Simulation summary

| compound | system | functional | remark | transition level above valence band of 4H-SiC (-1/-2) [eV] |
|---|---|---|---|---|
| O vacancy in the near-interface region of SiO2 on polar-face 4H-SiC | 4H-SiC(000-1)/a-SiO2, C face, interface 2, 1.7 Å into a-SiO2, site coordinated by 2 Si | TASK | one site in one model; one charge is only metastable; the same calculation in HSE06 missed its lab check | 3.44 |